Relaxed structures from a DFT study of Ga on Al's site near the interface of Al2O3 on Al0.25Ga0.75N(0001)

They can include metastable forms and reference structures, such as a clean host or a free molecule. Learned potentials proposed many of the starting structures, and made any amorphous part.

A periodic cell (Al70Ga57H4N75O79, charge -2), relaxed in r2SCAN:
285
Lattice="11.4785 0 0 -0.4415 11.47 0 -0.3357 -0.4538 23.5157" pbc="T T T"
N 3.529 0.914 0.049
N 5.62 3.19 0.081
N 2.549 4.019 0.14
N 10.98 4.815 0.078
N 7.879 5.505 0.079
N 0.832 10.122 0.084
N 0.386 1.701 0.2
N 8.758 2.407 0.152
N 4.741 6.296 0.214
N 6.962 8.6 0.187
N 3.976 9.338 0.229
N 6.564 0.176 0.312
N 1.763 7.098 0.271
N 10.085 7.857 0.301
N 9.146 10.929 0.316
Al 5.207 1.472 0.74
Ga 2.211 2.195 0.727
Ga 10.509 3.029 0.725
Ga 7.386 3.729 0.69
Ga 2.606 10.639 0.745
Ga 4.348 4.474 0.768
Ga 1.238 5.275 0.788
Ga 9.61 6.016 0.783
Ga 6.569 6.773 0.772
Al 3.516 7.59 0.827
Ga 0.389 8.377 0.836
Al 5.69 9.842 0.833
Ga 10.984 11.36 0.802
Al 8.314 0.726 0.866
Ga 8.706 9.097 0.879
N 5.194 1.4 2.687
N 2.171 2.179 2.709
N 10.536 2.981 2.692
N 7.422 3.732 2.696
N 4.334 4.497 2.734
N 6.542 6.806 2.733
N 3.417 7.571 2.723
N 5.68 9.903 2.732
N 2.575 10.681 2.721
N 8.259 0.691 2.751
N 1.256 5.316 2.751
N 9.635 6.025 2.75
N 0.414 8.32 2.786
N 8.747 9.1 2.805
N 10.966 11.387 2.75
Al 6.523 0.19 3.336
Al 3.462 0.942 3.337
Ga 8.759 2.482 3.349
Ga 5.659 3.202 3.32
Ga 2.563 3.986 3.337
Ga 7.854 5.511 3.343
Ga 4.769 6.292 3.34
Ga 3.889 9.376 3.333
Ga 0.383 1.713 3.351
Ga 10.968 4.755 3.364
Al 1.7 7.056 3.36
Ga 10.09 7.816 3.367
Ga 6.968 8.589 3.385
Ga 0.829 10.13 3.383
Ga 9.182 10.902 3.38
N 6.535 0.185 5.241
N 3.417 0.905 5.258
N 0.325 1.731 5.314
N 8.8 2.478 5.315
N 5.657 3.217 5.283
N 2.555 3.979 5.292
N 10.94 4.704 5.324
N 7.821 5.547 5.299
N 4.806 6.317 5.3
N 1.677 7.041 5.258
N 10.042 7.844 5.321
N 6.994 8.568 5.341
N 3.851 9.398 5.288
N 0.838 10.139 5.334
N 9.182 10.849 5.334
Ga 8.297 0.684 5.932
Ga 5.187 1.433 5.908
Ga 7.428 3.736 5.914
Ga 4.328 4.51 5.888
Ga 1.231 5.256 5.934
Ga 9.618 6.02 5.898
Al 6.54 6.809 5.894
Ga 3.443 7.589 5.897
Ga 0.359 8.336 5.917
Al 8.737 9.097 5.907
Ga 5.64 9.875 5.912
Al 2.563 10.64 5.922
Ga -0.081 -0.074 5.955
Ga 2.108 2.198 5.954
Al 10.518 2.963 5.955
N 4.27 4.494 7.83
N 9.624 5.994 7.831
N 6.538 6.805 7.78
N 3.444 7.632 7.841
N 8.737 9.117 7.793
N 2.574 10.615 7.824
N -0.057 -0.045 7.913
N 8.29 0.707 7.897
N 5.165 1.446 7.862
N 2.061 2.229 7.937
N 10.509 2.907 7.869
N 7.444 3.696 7.866
N 1.255 5.222 7.897
N 0.35 8.322 7.861
N 5.58 9.883 7.861
Ga 5.632 3.239 8.447
Ga 4.757 6.303 8.403
Ga 10.035 7.791 8.434
Ga 6.955 8.617 8.425
Ga 6.503 0.194 8.523
Ga 3.399 0.926 8.534
Al 8.758 2.454 8.473
Al 2.567 3.979 8.495
Ga 10.924 4.729 8.524
Ga 7.85 5.523 8.462
Ga 1.691 7.045 8.466
Al 3.852 9.378 8.479
Ga 0.812 10.105 8.525
Ga 9.204 10.883 8.511
Al 0.333 1.684 8.568
N 4.752 6.279 10.315
N 9.998 7.759 10.336
N 8.785 2.47 10.354
N 5.604 3.272 10.38
N 2.638 3.998 10.399
N 7.819 5.534 10.399
N 1.705 7.028 10.4
N 6.909 8.684 10.352
N 3.839 9.408 10.379
N 6.455 0.199 10.495
N 3.361 0.896 10.507
N 0.297 1.66 10.522
N 10.896 4.708 10.495
N 0.853 10.048 10.485
N 9.222 10.869 10.464
Ga 7.412 3.724 10.927
Ga 6.489 6.843 10.934
Al 4.373 4.569 10.988
Ga 1.241 5.247 10.977
Ga 3.471 7.578 10.995
Ga 0.301 8.228 10.984
Ga 8.717 9.078 10.962
Al 5.582 9.884 11
Ga 8.29 0.683 11.069
Ga 5.114 1.527 11.069
Ga 2.069 2.252 11.094
Al 10.47 2.939 11.066
Al 2.545 10.599 11.145
Ga 9.559 6.036 11.195
Ga -0.491 11.231 11.262
H 8.352 0.7 12.601
O 4.737 4.774 12.728
O 6.502 7.271 12.703
O -0.062 7.626 12.667
O 5.311 9.816 12.733
O 7.336 3.339 12.752
O 1.238 5.145 12.805
O 3.755 7.389 12.811
O 8.942 8.874 12.774
O 4.706 2.079 12.876
O 10.41 3.023 12.877
O 1.846 2.536 12.982
O 8.908 6.008 12.977
O 2.61 10.804 12.951
O -0.16 10.538 13.069
Al 8.045 7.554 13.545
Al 5.693 3.431 13.62
Al 8.775 2.816 13.737
Al 0.494 3.738 13.709
Al 5.232 8.178 13.714
Al 10.487 8.894 13.85
Al 4.186 10.654 13.837
Al 3.863 5.92 13.885
Al 0.765 6.615 13.938
Al 3.275 2.291 14
Al 1.622 -0.271 14.303
O 8.662 1.245 14.617
O -0.386 5.329 14.605
O 6.874 8.508 14.744
O 5.507 0.355 14.805
O 4.09 3.71 14.831
Al 9.277 5.652 14.793
O 2.344 6.165 14.813
O 5.052 6.703 14.915
O 9.377 7.518 14.91
O 0.375 8.116 14.891
O 4.171 9.234 14.874
O 0.367 0.805 15.013
O 3.047 0.863 15.033
O 6.616 2.885 15.09
O 8.99 3.896 15.062
O 9.464 10.101 15.055
Al 10.124 0.359 15.262
Al 7.012 1.047 15.427
O 0.854 3.346 15.417
O 7.447 5.78 15.497
Al 7.974 9.476 15.803
Al 6.46 7.185 16.009
Al 7.463 4.096 16.185
Ga 0.943 9.332 16.162
Al 4.47 0.778 16.35
Al -0.148 4.707 16.346
O 7.258 10.965 16.386
Al 0.522 1.899 16.541
Al 4.323 3.953 16.59
Al 2.24 6.401 16.57
Al 3.955 9.016 16.584
O 10.284 1.201 16.791
O 9.706 5.673 16.757
Al 9.652 7.475 16.889
O 2.461 8.128 16.929
O 6.137 1.309 17.021
O 7.954 8.124 16.968
O 3.841 2.337 17.128
O 0.694 5.976 17.146
O 5.924 4.432 17.242
O 5.279 7.928 17.219
O 10.762 8.852 17.222
O 3.93 10.676 17.271
O 3.282 5.181 17.36
O -0.278 3.352 17.534
O 8.464 3.676 17.669
Al 7.108 0.228 17.928
Al 9.577 2.341 17.942
O 1.492 1.376 18.011
Al 9.097 5.235 18.537
O 8.451 1.055 18.644
Al 3.333 2.312 18.819
O 9.733 7.039 18.798
Al 5.132 7.555 18.948
Al 10.354 9.277 18.882
O 1.984 10.016 18.881
Al 5.925 4.542 19.054
O 5.839 10.643 19.072
Al 1.559 0.025 19.199
O 2.131 3.613 19.232
O 8.72 10.012 19.235
Al 3.823 10.507 19.184
O -0.577 10.955 19.185
Al 0.295 3.312 19.301
Al 2.96 5.243 19.274
O 4.713 5.899 19.363
O 1.747 6.557 19.433
O 3.832 8.613 19.416
Al 9.843 0.366 19.548
O 10.521 2.047 19.484
O 10.659 4.793 19.509
Al 1.985 8.364 19.531
O 3.429 0.7 19.563
O 4.834 3.207 19.559
O 7.556 5.108 19.585
Al -0.129 6.561 19.57
Al 7.105 9.609 19.704
O 6.568 7.982 19.809
O 0.14 8.419 19.822
O 1.539 -0.196 21.146
O 0.571 3.482 21.216
O 3.073 5.048 21.208
O 3.922 10.548 21.199
O 9.312 0.522 21.29
O 6.735 1.989 21.252
Al 5.255 2.863 21.437
O 10.87 6.297 21.399
O 2.006 8.582 21.392
O 3.464 2.266 21.528
O 8.955 3.764 21.477
O 5.834 4.671 21.47
Al 7.625 5.047 21.51
O 7.264 9.673 21.489
Al 3.205 0.44 21.562
Al 10.626 4.477 21.629
O 8.072 6.838 21.613
O 4.877 7.554 21.645
O 10.093 9.21 21.622
Al 0.511 9.593 21.635
Al 6.668 7.986 21.741
Al 8.364 2.036 21.763
Al 2.256 3.572 21.766
Al 3.671 8.911 21.84
Al 4.509 5.816 21.851
Al 9.698 7.461 21.973
Al 8.784 10.384 22.004
H 0.071 1.212 22.693
H 6.245 -0.283 22.801
H 1.388 6.678 22.765

A periodic cell (Al70Ga57H4N75O79, charge -1, net moment 1 μB), relaxed in r2SCAN:
285
Lattice="11.4785 0 0 -0.4415 11.47 0 -0.3357 -0.4538 23.5157" pbc="T T T"
N 3.511 0.897 0.047
N 5.602 3.178 0.075
N 2.536 4.009 0.149
N 10.962 4.802 0.102
N 7.86 5.494 0.081
N 0.815 10.11 0.101
N 0.37 1.691 0.205
N 8.741 2.394 0.154
N 4.724 6.285 0.228
N 6.943 8.591 0.186
N 3.957 9.323 0.244
N 6.547 0.163 0.312
N 1.745 7.086 0.283
N 10.063 7.848 0.318
N 9.129 10.918 0.32
Al 5.19 1.461 0.739
Ga 2.196 2.183 0.731
Ga 10.49 3.015 0.737
Ga 7.369 3.718 0.693
Ga 4.335 4.461 0.778
Ga 1.225 5.264 0.803
Ga 9.589 6.006 0.798
Ga 6.554 6.765 0.781
Al 3.498 7.576 0.844
Al 5.673 9.831 0.839
Ga 2.591 10.629 0.76
Ga 10.965 11.352 0.812
Al 8.296 0.715 0.869
Ga 0.371 8.363 0.851
Ga 8.684 9.09 0.89
N 5.18 1.397 2.684
N 2.158 2.175 2.71
N 10.521 2.979 2.699
N 7.407 3.731 2.696
N 4.321 4.494 2.74
N 6.529 6.803 2.739
N 3.402 7.565 2.735
N 5.666 9.897 2.736
N 2.562 10.675 2.728
N 8.245 0.686 2.752
N 1.242 5.313 2.761
N 9.618 6.021 2.759
N 0.399 8.314 2.796
N 8.732 9.096 2.812
N 10.951 11.383 2.756
Al 6.508 0.186 3.333
Al 3.449 0.939 3.335
Ga 8.742 2.479 3.345
Ga 5.646 3.198 3.32
Ga 2.551 3.984 3.34
Ga 4.757 6.289 3.348
Ga 3.876 9.37 3.341
Ga 0.369 1.71 3.35
Ga 10.954 4.754 3.372
Ga 7.84 5.508 3.352
Al 1.687 7.053 3.371
Ga 10.075 7.813 3.374
Ga 6.956 8.586 3.393
Ga 0.815 10.125 3.388
Ga 9.167 10.897 3.385
N 6.522 0.186 5.235
N 3.407 0.908 5.254
N 0.313 1.736 5.311
N 8.785 2.485 5.307
N 5.646 3.223 5.282
N 2.545 3.988 5.295
N 10.928 4.715 5.333
N 7.812 5.553 5.308
N 4.797 6.323 5.308
N 1.667 7.045 5.269
N 10.034 7.847 5.326
N 6.988 8.57 5.348
N 3.842 9.396 5.295
N 0.827 10.138 5.337
N 9.171 10.849 5.34
Ga 11.389 -0.069 5.947
Ga 8.283 0.692 5.916
Ga 5.178 1.438 5.897
Ga 2.1 2.205 5.938
Al 10.503 2.971 5.94
Ga 7.417 3.743 5.911
Ga 4.32 4.516 5.887
Ga 1.222 5.264 5.942
Ga 9.606 6.033 5.911
Al 6.531 6.815 5.901
Ga 3.432 7.591 5.907
Ga 0.347 8.337 5.923
Al 8.732 9.094 5.916
Ga 5.634 9.877 5.908
Al 2.554 10.643 5.915
N 5.158 1.457 7.849
N 10.493 2.924 7.849
N 4.266 4.508 7.83
N 6.532 6.818 7.79
N 8.744 9.11 7.809
N 2.568 10.622 7.815
N -0.063 -0.031 7.905
N 8.277 0.723 7.874
N 2.058 2.248 7.915
N 7.436 3.712 7.865
N 1.248 5.239 7.915
N 9.615 6.02 7.852
N 3.433 7.637 7.859
N 0.343 8.327 7.869
N 5.581 9.889 7.856
Ga 5.626 3.248 8.435
Ga 4.757 6.312 8.41
Ga 6.955 8.629 8.431
Ga 6.497 0.204 8.501
Ga 3.39 0.939 8.503
Al 0.328 1.714 8.523
Al 8.746 2.464 8.457
Al 2.567 3.99 8.48
Ga 10.908 4.737 8.505
Ga 7.838 5.535 8.463
Ga 1.677 7.065 8.49
Ga 10.049 7.804 8.484
Al 3.852 9.39 8.464
Ga 0.804 10.109 8.511
Ga 9.184 10.898 8.473
N 8.774 2.484 10.341
N 4.763 6.294 10.329
N 5.598 3.282 10.37
N 2.642 4.01 10.393
N 7.807 5.546 10.41
N 10.041 7.771 10.421
N 6.923 8.71 10.364
N 3.844 9.428 10.361
N 9.195 10.898 10.411
N 6.451 0.216 10.467
N 3.354 0.914 10.471
N 0.297 1.721 10.463
N 10.876 4.719 10.475
N 1.689 7.051 10.452
N 0.837 10.068 10.468
Ga 7.399 3.728 10.918
Ga 1.229 5.239 10.921
Ga 5.112 1.528 11.031
Al 10.454 2.957 11.044
Al 4.379 4.576 10.981
Ga 6.5 6.874 10.957
Ga 3.482 7.608 10.972
Ga 8.734 9.119 10.97
Al 5.582 9.915 10.992
Ga -0.076 -0.134 11.105
Ga 8.275 0.699 11.053
Ga 2.073 2.26 11.065
Ga 0.325 8.27 11.097
Al 2.536 10.619 11.091
Ga 9.536 6.025 11.175
H 8.332 0.703 12.587
O 7.33 3.358 12.749
O 4.745 4.76 12.738
O 1.146 5.095 12.749
O 6.597 7.347 12.72
O 5.309 9.891 12.729
O 4.722 2.034 12.848
O 3.841 7.455 12.776
O 9.047 8.974 12.792
O 10.4 3.009 12.865
O 2.573 10.816 12.88
O -0.296 10.871 12.903
O 1.856 2.487 12.981
O 8.993 6.097 12.995
O 0.169 7.909 12.966
Al 5.69 3.386 13.628
Al 8.161 7.65 13.566
Al 8.758 2.835 13.74
Al 0.49 3.659 13.692
Al 5.299 8.272 13.697
Al 3.97 6.002 13.804
Al 10.575 9.334 13.804
Al 4.135 10.717 13.829
Al 0.806 6.481 13.882
Al 3.302 2.206 13.981
Al 1.559 -0.22 14.135
O 8.671 1.274 14.626
O -0.379 5.33 14.61
O 2.425 6.096 14.703
O 5.52 0.373 14.816
O 4.145 3.561 14.84
Al 9.302 5.683 14.803
O 6.925 8.562 14.75
O 5.095 6.758 14.894
O 4.171 9.275 14.852
O 0.639 9.707 14.89
O 3.064 0.725 14.97
O 0.403 0.83 15.049
O 9.001 3.932 15.05
O 9.451 7.541 15.008
O 6.662 2.889 15.092
O 9.434 10.192 15.057
Al 10.143 0.438 15.267
Al 7.024 1.06 15.449
O 0.855 3.352 15.415
O 7.481 5.815 15.568
Al 7.982 9.531 15.832
Al 6.473 7.225 16.007
Ga 0.722 8.349 16.11
Al 7.487 4.104 16.195
Al -0.136 4.704 16.346
Al 4.484 0.73 16.356
O 7.255 11 16.416
Al 2.399 6.261 16.475
Al 0.543 1.909 16.569
Al 4.377 3.829 16.59
Al 3.957 9.009 16.553
O 10.297 1.235 16.806
O 9.747 5.646 16.808
O 2.499 8.027 16.823
Al 9.513 7.417 16.95
O 6.123 1.315 17.04
O 0.779 6.038 16.978
O 7.897 8.175 17.004
O 3.805 2.251 17.124
O 5.943 4.373 17.249
O 5.256 7.916 17.21
O 10.724 8.72 17.224
O 3.314 5.057 17.338
O 3.902 10.641 17.269
O -0.229 3.373 17.56
O 8.483 3.663 17.675
Al 7.093 0.244 17.96
O 1.504 1.346 18.026
Al 9.585 2.336 17.969
Al 9.085 5.193 18.581
O 8.454 1.053 18.663
Al 3.289 2.261 18.817
O 9.674 7.009 18.845
Al 5.115 7.53 18.942
Al 10.342 9.245 18.89
O 1.959 9.956 18.865
Al 5.905 4.509 19.062
O 5.824 10.623 19.07
O -0.588 10.923 19.146
Al 1.552 -0.025 19.196
O 2.116 3.586 19.245
O 8.712 9.986 19.216
Al 3.8 10.461 19.19
Al 0.29 3.308 19.339
Al 2.95 5.204 19.293
O 4.689 5.873 19.332
O 1.701 6.511 19.406
O 3.8 8.567 19.399
O 10.535 2.027 19.493
O 4.8 3.178 19.549
O 10.651 4.785 19.528
Al 9.844 0.345 19.552
O 3.412 0.651 19.571
O 7.536 5.07 19.597
Al 1.961 8.324 19.568
Al -0.177 6.546 19.651
Al 7.094 9.582 19.693
O 6.546 7.959 19.804
O 0.114 8.38 19.825
O 1.518 -0.232 21.14
O 6.72 1.978 21.244
O 0.556 3.478 21.237
O 3.058 5.036 21.211
O 3.896 10.505 21.199
O 9.304 0.502 21.289
Al 5.234 2.841 21.44
O 10.841 6.28 21.438
O 1.979 8.546 21.409
O 3.44 2.241 21.525
O 8.943 3.747 21.485
O 5.807 4.654 21.463
Al 7.602 5.027 21.525
O 7.258 9.652 21.477
Al 3.187 0.412 21.563
O 8.048 6.821 21.617
O 4.854 7.533 21.643
O 10.081 9.194 21.626
Al 10.607 4.455 21.678
Al 6.647 7.972 21.742
Al 0.494 9.58 21.675
Al 8.348 2.017 21.766
Al 2.245 3.556 21.78
Al 4.491 5.797 21.874
Al 3.648 8.882 21.867
Al 9.664 7.452 21.998
Al 8.768 10.369 22.012
H 0.049 1.202 22.698
H 6.23 -0.299 22.801
H 1.374 6.667 22.778

A periodic cell (Al70Ga57H4N75O79), relaxed in HSE06:
285
Lattice="11.4785 0 0 -0.4415 11.47 0 -0.3357 -0.4538 23.5157" pbc="T T T"
N 3.487 0.887 0.022
N 5.572 3.18 0.05
N 2.524 3.999 0.123
N 10.945 4.794 0.119
N 7.837 5.495 0.075
N 0.795 10.092 0.068
N 0.352 1.683 0.206
N 8.718 2.399 0.161
N 4.705 6.289 0.213
N 6.915 8.592 0.193
N 6.529 0.164 0.324
N 1.729 7.082 0.285
N 10.036 7.845 0.328
N 3.942 9.329 0.256
N 9.11 10.921 0.329
Al 5.169 1.459 0.733
Ga 2.178 2.18 0.727
Ga 7.342 3.719 0.692
Ga 10.471 3.006 0.755
Ga 4.314 4.463 0.771
Ga 1.216 5.255 0.806
Ga 9.566 6 0.809
Ga 6.533 6.763 0.784
Ga 2.561 10.624 0.761
Ga 10.95 11.341 0.81
Al 8.277 0.718 0.884
Al 3.481 7.574 0.851
Ga 0.35 8.353 0.855
Ga 8.661 9.093 0.9
Al 5.659 9.836 0.864
N 5.163 1.394 2.677
N 2.146 2.17 2.703
N 10.508 2.971 2.708
N 7.39 3.726 2.692
N 4.307 4.491 2.731
N 6.515 6.799 2.739
N 3.391 7.561 2.737
N 2.544 10.669 2.722
N 8.234 0.683 2.762
N 1.232 5.303 2.76
N 9.604 6.014 2.765
N 0.385 8.308 2.796
N 8.717 9.091 2.817
N 5.652 9.891 2.75
N 10.941 11.372 2.753
Al 6.495 0.183 3.338
Al 3.435 0.932 3.336
Ga 5.631 3.194 3.321
Ga 2.541 3.976 3.345
Ga 3.86 9.367 3.347
Ga 0.358 1.699 3.354
Ga 8.727 2.476 3.353
Ga 10.942 4.747 3.38
Ga 7.824 5.503 3.357
Ga 4.745 6.284 3.352
Al 1.674 7.045 3.375
Ga 10.061 7.806 3.381
Ga 6.945 8.579 3.405
Ga 0.802 10.116 3.397
Ga 9.156 10.89 3.392
N 6.516 0.179 5.24
N 3.399 0.898 5.254
N 0.307 1.723 5.312
N 8.777 2.477 5.312
N 5.639 3.215 5.28
N 2.538 3.977 5.298
N 10.922 4.707 5.34
N 7.805 5.544 5.312
N 4.789 6.315 5.31
N 1.659 7.035 5.274
N 10.03 7.838 5.333
N 3.834 9.387 5.298
N 0.82 10.128 5.342
N 9.167 10.839 5.345
N 6.982 8.562 5.356
Ga 8.28 0.681 5.921
Ga 5.17 1.43 5.898
Ga 2.091 2.193 5.942
Al 10.498 2.959 5.943
Ga 7.409 3.734 5.915
Ga 4.314 4.507 5.889
Ga 1.217 5.254 5.948
Ga 9.599 6.026 5.918
Al 6.525 6.806 5.908
Ga 3.424 7.582 5.913
Ga 0.342 8.327 5.933
Al 8.729 9.086 5.927
Ga 5.627 9.869 5.91
Al 2.546 10.632 5.921
Ga 11.384 -0.08 5.958
N 5.157 1.448 7.849
N 4.267 4.497 7.83
N 6.53 6.808 7.796
N 8.749 9.1 7.823
N 2.564 10.609 7.821
N -0.061 -0.049 7.916
N 8.281 0.708 7.88
N 2.055 2.23 7.92
N 10.495 2.907 7.855
N 7.434 3.702 7.868
N 1.248 5.227 7.924
N 9.615 6.013 7.86
N 3.43 7.623 7.866
N 0.346 8.316 7.882
N 5.582 9.878 7.858
Ga 5.624 3.237 8.436
Ga 4.755 6.3 8.412
Ga 6.958 8.62 8.433
Ga 6.498 0.194 8.496
Ga 3.393 0.924 8.503
Al 0.327 1.693 8.536
Al 8.745 2.451 8.455
Al 2.569 3.972 8.476
Ga 10.904 4.72 8.501
Ga 7.838 5.525 8.464
Ga 1.677 7.054 8.502
Ga 10.054 7.795 8.498
Al 3.854 9.38 8.463
Ga 0.807 10.096 8.527
Ga 9.19 10.888 8.492
N 8.774 2.474 10.339
N 4.767 6.28 10.332
N 5.601 3.273 10.373
N 2.65 3.982 10.389
N 7.809 5.539 10.413
N 10.058 7.762 10.444
N 6.936 8.701 10.368
N 3.852 9.416 10.36
N 9.21 10.886 10.438
N 6.459 0.209 10.459
N 3.365 0.895 10.473
N 0.301 1.687 10.487
N 10.873 4.702 10.473
N 1.693 7.029 10.476
N 0.848 10.046 10.492
Ga 7.403 3.719 10.913
Ga 1.232 5.201 10.888
Ga 8.28 0.691 11.05
Ga 5.122 1.516 11.021
Al 10.455 2.936 11.038
Al 4.382 4.564 10.985
Ga 6.503 6.869 10.955
Ga 3.494 7.6 10.966
Ga 8.745 9.109 10.991
Al 5.592 9.911 10.982
Ga 2.083 2.232 11.06
Ga 0.338 8.255 11.132
Al 2.551 10.604 11.098
Ga -0.063 -0.178 11.164
Ga 9.536 6.014 11.167
H 8.319 0.719 12.59
O 7.335 3.369 12.746
O 1.154 4.987 12.718
O 6.606 7.352 12.719
O 5.33 9.911 12.722
O 4.74 2.022 12.841
O 4.733 4.761 12.753
O 3.881 7.484 12.769
O 9.074 8.959 12.812
O 10.404 2.977 12.865
O 2.591 10.796 12.893
O 1.876 2.42 12.988
O 9.005 6.112 13.002
O 0.228 7.866 13.029
O -0.247 10.746 12.969
Al 5.693 3.382 13.625
Al 8.164 7.649 13.553
Al 8.755 2.849 13.747
Al 0.51 3.559 13.664
Al 5.329 8.298 13.688
Al 3.996 6.046 13.795
Al 0.834 6.371 13.78
Al 4.163 10.739 13.827
Al 10.579 9.202 13.922
Al 3.33 2.159 13.978
Al 1.14 11.174 14.156
O 8.696 1.278 14.62
O -0.365 5.36 14.598
O 2.41 6.17 14.646
O 6.973 8.563 14.748
O 5.55 0.398 14.813
O 4.157 3.517 14.847
Al 9.331 5.705 14.791
O 5.109 6.785 14.91
O 4.248 9.31 14.86
O 3.108 0.679 14.982
O 9.028 3.955 15.048
O 9.586 7.598 14.988
O 0.738 9.635 15.037
O 0.448 0.792 15.07
O 6.7 2.907 15.08
O 9.483 10.195 15.1
Al 10.172 0.445 15.257
Al 7.052 1.08 15.432
O 0.838 3.348 15.398
O 7.522 5.847 15.532
Al 8.02 9.537 15.835
Al 6.518 7.239 16.003
Al 7.506 4.135 16.181
Al -0.12 4.741 16.329
Al 4.522 0.745 16.352
Al 2.362 6.332 16.42
O 7.281 11.004 16.404
Al 4.054 9.024 16.55
Al 0.551 1.928 16.56
Al 4.358 3.845 16.589
O 10.312 1.283 16.778
O 9.748 5.687 16.821
O 2.568 8.07 16.751
Ga 0.987 9.131 16.759
O 0.746 6.136 16.872
Al 9.629 7.464 16.914
O 6.158 1.326 17.03
O 7.978 8.168 16.976
O 3.819 2.251 17.137
O 5.934 4.404 17.231
O 5.326 7.945 17.225
O 3.271 5.094 17.289
O 10.74 8.803 17.316
O 3.952 10.652 17.295
O -0.203 3.409 17.554
O 8.494 3.7 17.667
Al 7.166 0.276 17.927
O 1.503 1.322 18.005
Al 9.612 2.381 17.952
O 1.6 9.817 18.424
O 8.487 1.1 18.646
Al 9.079 5.238 18.564
Al 3.269 2.233 18.818
O 9.716 7.1 18.869
Al 5.069 7.579 18.945
Al 10.261 9.21 19.004
Al 1.514 -0.075 19.126
Al 5.887 4.541 19.051
O 5.89 10.705 19.087
O 2.104 3.585 19.222
Al 2.927 5.214 19.247
O 8.669 10.023 19.237
Al 4.065 10.561 19.213
O -0.639 10.92 19.205
Al 0.275 3.359 19.338
O 4.648 5.915 19.298
O 3.747 8.719 19.285
O 1.682 6.553 19.366
O 3.395 0.531 19.481
O 10.55 2.06 19.482
O 4.783 3.193 19.533
O 10.64 4.835 19.502
Al 1.946 8.353 19.541
Al 9.837 0.392 19.573
O 7.524 5.111 19.579
Al -0.19 6.566 19.695
Al 7.09 9.61 19.739
O 6.487 8.015 19.819
O 0.112 8.417 19.954
O 1.577 -0.339 21.036
O 6.704 2.003 21.231
O 0.54 3.523 21.222
O 3.042 5.035 21.177
O 3.971 10.527 21.195
O 9.277 0.528 21.297
O 3.402 2.203 21.437
Al 5.216 2.856 21.425
O 5.783 4.677 21.43
O 2.037 8.583 21.356
O 8.925 3.763 21.483
Al 7.58 5.041 21.519
O 10.804 6.281 21.46
O 7.219 9.675 21.508
Al 3.18 0.376 21.556
O 8.007 6.838 21.612
O 4.814 7.551 21.609
O 10.012 9.193 21.619
Al 0.469 9.519 21.635
Al 10.584 4.46 21.715
Al 8.319 2.038 21.781
Al 2.233 3.553 21.753
Al 6.614 7.988 21.763
Al 4.46 5.808 21.862
Al 3.662 8.918 21.904
Al 9.618 7.454 22.017
Al 8.735 10.392 22.026
H 0.011 1.207 22.703
H 6.222 -0.31 22.816
H 1.364 6.653 22.782
